Simulation summary

r²SCAN gives BaMn4O8 in I4/m an enthalpy of formation of -2.2 eV per atom.